First-principles data

crystal  space group  system  method  remark  result
amorphous In-Ga mixed oxide with a molar In-to-Ga ratio of 1:5  -  O atom (of a hydroxyl; neighbours Ga at 2.02 Å (which has 5 O), Ga at 2.03 Å (5 O); H at 0.973 Å; 0.97 Å from the defect) at interstitial H (charge -1; as a hydroxyl; nearest metals Ga at 2.3 Å, Ga at 2.5 Å, Ga at 2.6 Å, Ga at 2.7 Å and Ga at 2.9 Å)  r²SCAN ΔSCF  a learned potential made the glass; metals trap two of the electrons, and in HSE06 such forms are almost never as stable as charge +1; includes a lasting rearrangement of the glass; without the cell's charged background, about 0.2 eV higher per unit of positive charge  O 1s XPS binding energy shift vs. the mean over O atoms in the defect-free film 0.58 eV
monoclinic ZrO2  P21/c  Ge on Zr's site next to interstitial O, charge 0, at a 4-fold site of O, C1 symmetry, local vibrational mode: the only one, mainly a stretch of O-O  HSE06 at r²SCAN's lattice  its lab check passed, but had no case like this; the structure may be metastable in r2SCAN  harmonic frequency 1080 cm-1
reaction Ni(CH2CHCH2)(Cp)* → Ni(CH2CHCH)(Cp)* + H* on Al/Ni-terminated NiAl(110) precovered with 5.3 CH3 per nm²  -  0.94 nm² cell  RPBE//rev-vdW-DF2  -  apparent activation barrier, referenced to the gas-phase reactant 2.01 eV; ΔEa,app (covered − clean), with gas-phase reference states 0.44 eV
amorphous In2O3  -  H atom (of a hydroxyl; nearest O at 0.995 and 1.67 Å; its O has In at 2.17 Å (which has 5 O), In at 2.33 Å (6 O), In at 2.43 Å (5 O)) at interstitial H (charge -1; as a hydroxyl; nearest metals In at 2.5 Å, In at 2.6 Å, In at 2.8 Å, In at 2.8 Å and In at 3.0 Å)  r2SCAN  such values missed their lab check, which had only other elements; a learned potential made the glass; it may ionize in a larger cell; metals trap two of the electrons, and in HSE06 such forms are almost never as stable as charge +1; includes a lasting rearrangement of the glass  ²H QCC (C_Q) 0.204 MHz; EFG tensor asymmetry 0.03
reaction AlH3(N(CH3)3)* → AlH2(N(CH3)3)* + H* on Al/Rh-terminated RhAl(110) precovered with 11.9 F per nm²  -  1.01 nm² cell  r²SCAN+rVV10//rev-vdW-DF2  the same calculation in rev-vdW-DF2 missed its lab check on clean surfaces' barriers; the layer has a lower arrangement that the search missed; the saddle has no imaginary mode on a rigid slab; the surface itself rearranges; counts from the reactant's rearranged layer; may include a further rebuilding of the surface; the saddle is mainly another motion than the bond's breaking; the clean surface's value is doubtful  ΔEa,app (covered − clean), with gas-phase reference states -1.10 eV
monoclinic gallia  -  pair made of a substitutional fluorine impurity at the oxygen site and a missing gallium atom (F_O–v_Ga), on the Ga site with 4 O neighbours at a mean 1.84 Å and the O site with 3 Ga neighbours at a mean 1.91 Å, net spin 3 μB at charge +1 and 2 μB at charge 0, in a metastable form at charge +1  DD-r²SCAN  -  donor level (+1/0) above Ev 1.29 eV; donor ionization energy (+1/0) 4.26 eV
HfSiO4  I41/amd  interstitial Mn, in the lowest form on its migration path  r2SCAN  the supercell may bias an open shell's anisotropy; not checked against measurements  lowest principal value of the elastic dipole tensor for q = +3, EF = E_VBM (positive = expansive) 12.5 eV; middle eigenvalue of the elastic dipole tensor, charge state +3, EF at the valence band maximum (positive for lattice expansion) 14.4 eV; largest principal elastic dipole component, q = +3, Fermi level referenced to and set at the VBM (positive sign for lattice dilation) 21.8 eV
amorphous In-Ga-Zn oxide (In:Ga:Zn = 3:1:1)  -  H atom (of a hydroxyl; nearest O at 1.031 and 1.44 Å; its O has Zn at 2.01 Å (which has 4 O), Zn at 2.13 Å (4 O), In at 2.28 Å (5 O)) at interstitial H (charge -1; as a hydroxyl; nearest metals Zn at 2.3 Å, In at 2.5 Å, Zn at 2.5 Å, In at 2.7 Å and In at 3.0 Å)  HSE06 on r²SCAN geometries  such values missed their lab check, which had only other elements; a learned potential made the glass; metals trap two of the electrons, and in HSE06 such forms are almost never as stable as charge +1  ²H QCC (C_Q) 0.133 MHz; EFG tensor asymmetry 0.12
AlN (aluminium nitride)  -  pair made of a substitutional germanium impurity at the aluminum site and a nitrogen self-interstitial (Ge_Al–N_i), charge +1, spin 1/2, about Cs symmetry, nucleus: Al with 5 N at 1.91 to 2.22 Å, 3.22 Å from the atom with the most spin  HSE06  the isotropic part lacks core polarization  a_iso(²⁷Al) -5.70 MHz; ²⁷Al anisotropic hyperfine constant b (A∥ = a + 2b) 0.34 MHz
zinc-blende GaAs  F-43m  Os on Ga's site, net spin 0 μB at charge +1 and 1 μB at charge 0  r2SCAN  such values missed their lab check  spectral width of the emission at T = 0 K (e⁻ capture, initial q = +1) 0.11 eV; emission FWHM at 0 K for hole capture in charge state 0 0.11 eV
4H-carborundum  -  pair made of a substitutional beryllium impurity at the silicon site and a substitutional phosphorus impurity at the silicon site (Be_Si–P_Si), 4H polytype, charge -1, on the Si site with 4 C at 1.88 to 1.89 Å and the Si site with 4 C at 1.89 to 1.90 Å, atom: P with 4 C at 1.76 to 1.84 Å, part of the defect  r2SCAN  -  ground-state q_Bader(P) 2.34 e
5-fold site of α-AlF3(01-12)  -  ligand transfer F* + SiCl4 → Cl* + SiFCl3, which hands Cl to a top Al atom (originally bonded to 5 F; already with 1 Cl in place of as many F), 1.92 nm² cell  rev-vdW-DF2//r²SCAN+rVV10  not checked against measurements  E_ads before reaction (negative = bound) -0.53 eV
film of ZrO2 on SiO2-covered Si(001)  -  O atom (bonded to 3 Zr at 1.94 to 2.27 Å; 2.5 Å from the defect's centre; 3.4 Å into the amorphous ZrO2 from the SiO2/ZrO2 interface nearest the channel's lower face) at interstitial O (charge -2; 3.2 Å into the amorphous ZrO2 from the SiO2/ZrO2 interface nearest the channel's lower face) in a stack  HSE06 ΔSCF  atoms' shifts narrowly missed their lab check; one small model of the interface; includes a wider rearrangement of the stack; includes this model's interface dipole  O 1s binding energy shift with respect to the average peak position within the amorphous SiO2 on top of the channel without the defect -1.72 eV
amorphous Ga-Zn mixed oxide with a molar Ga-to-Zn ratio of 1:2  -  O atom (bonded to 1 Ga and 3 Zn; 3.32 Å from the defect) at interstitial H (charge -1; as a hydroxyl; nearest metals Zn at 2.5 Å, Ga at 2.5 Å, Zn at 2.6 Å, Zn at 2.7 Å and Zn at 3.0 Å)  r2SCAN  such values missed their lab check; a learned potential made the glass; metals trap two of the electrons, and in HSE06 such forms are almost never as stable as charge +1; includes a lasting rearrangement of the glass  C_Q(¹⁷O) -2.95 MHz; EFG tensor asymmetry 0.74
amorphous Ga-Zn oxide (Ga:Zn = 1:1)  -  Zn atom (neighbours O at 1.92, 2.09 and 2.11 Å; H at 1.71 Å; nearest metal Zn at 2.72 Å; 1.71 Å from the defect) at an O vacancy holding two H (charge 0; as two H on metals; the missing O was bonded to 1 Ga and 2 Zn; nearest metals Ga at 1.8 Å, Zn at 2.0 Å, Zn at 2.1 Å, Zn at 2.8 Å and Zn at 3.7 Å)  r2SCAN  not checked against measurements; a learned potential made the glass; with the core hole its sign may differ  Zn 1s BE shift (initial state only) vs. mean Zn BE of the defect-free film 0.20 eV; Zn 1s binding energy shift in the initial-state approximation, relative to the same atom without the defect 0.30 eV
HfN (hafnium mononitride)  Fm-3m, #225  Br_i diffusion, at rest Br takes a site of N and pushes that atom out, at the highest saddle for diffusion in three dimensions, Br next to 4 N and 4 Hf, host N displaced off the lattice sites  r2SCAN  -  lower Br vibrational frequency ħω normal to the jump path in a rigid host lattice 43 meV; energy ħω of the higher of the two Br modes transverse to the diffusion path (frozen lattice) 44 meV
hydroxylated rutile SnO2(110), with 4.7 terminal OH and 4.7 bridging OH per nm²  -  ordered monolayer of the aminosilane C22H49NSi (O-H* + R-SiMe2(NMe2) → O-SiMe2R* + HNMe2, R = octadecyl), 2.33 molecules per nm², 1 per cell  optB88-vdW on rev-vdW-DF2 geometries  not checked against measurements; sensitive to the slab's thickness  average reaction energy per adsorbate (uncoated surface and gas as reference, negative = favourable) -2.69 eV
GaP (gallium(III) phosphide)  -  pair made of a substitutional nitrogen impurity at the phosphorus site and a substitutional oxygen impurity at the phosphorus site (N_P–O_P), charge -1, C1 symmetry, local vibrational mode: the 5th highest of 5  r2SCAN  the cell may be too small; may lie within the host's longitudinal optical band  harmonic frequency 420 cm-1; harmonic wavenumber after ¹⁶O → ¹⁸O isotopic substitution of the defect's oxygen 405 cm-1; harmonic frequency ω with nitrogen-15 substituted for the defect's nitrogen-14 atom 419 cm-1
w-ZnS:Cd with Cd at 33.3% of cation sites  -  stress-free, one quasi-random Zn32Cd16S48 cell, uniform polarization reversal through the layered hexagonal structure  r²SCAN+rVV10  -  average anion displacement relative to the cations 1.601 Å; path-averaged dynamical charge of the anion -1.98 e
ZnO (zinc(II) oxide)  -  substitutional nitrogen impurity at the oxygen site (N_O), neutral, 1 unpaired electron  PBEsol  -  interatomic separation r(N-Zn) for the 3 Zn atoms closest to N 1.93 Å; 4th shortest N–Zn interatomic distance 1.94 Å
GaN (gallium(III) nitride)  -  pair made of a substitutional cadmium impurity at the gallium site and a substitutional silicon impurity at the gallium site (Cd_Ga–Si_Ga), in its lowest form at each charge  HSEsol  not checked against measurements  relaxation volume ΔV_rel of the 0 charge state 2.6 Å3; dE_f/dε for biaxial strain in the (001) plane, tension positive, q = 0 -62 meV/%; rate of change of the formation energy with uniaxial-stress tensile strain along [100], q = 0, lowest value over orientations -35 meV/%; highest slope of formation energy vs. tensile strain among defect orientations, uniaxial stress along [100], charge 0 -12 meV/%
clean silicon (111) surface with its 2×2 adatom–rest-atom reconstruction  -  C atom (bonded to H and 2 C; C-C 1.36 to 1.49 Å) of intact adsorbed aniline, coverage 0.65 per nm²  HSE06 ΔSCF on r²SCAN+rVV10 geometries  the real surface's full reconstruction is left out  C 1s binding energy (referenced to the vacuum level of the adsorbate-free surface, calibrated to one measured line) 288.33 eV
tin substituting for indium together with added fluorine near the amorphous HfO2/amorphous In2O3 interface  -  0.3 Å into the amorphous In2O3 from interface 1  r2SCAN  one site in one model; the glass itself may hold the carrier; includes a wider rearrangement of the stack; involves a charge at which the stack's own anions bond to each other; its depth differs with its charge; the same calculation in HSE06 missed its lab check  ε(+2/0) − E_VBM, a-In2O3 0.34 eV
short-circuited W(110)/ZrO2(001)/W(110) capacitor with a polar Pca2_1 film  -  8 cation planes thick, bcc W strained to fit the film, abrupt single-domain model, polarization counted from cubic fluorite, with 1/2 H added for each outermost cation at its top interface, polarized toward the top interface  PBEsol on r²SCAN+rVV10 geometries  the same calculation in HSE06 missed its lab check  electron Schottky barrier height with polarization pointing away from the interface 1.32 eV; conduction-band offset from the electrode Fermi level (P toward the interface) 1.46 eV; depth of the valence-band maximum below the electrode Fermi level (P away from the interface) 2.53 eV; Schottky barrier for holes ΦBp (P toward the contact) 2.39 eV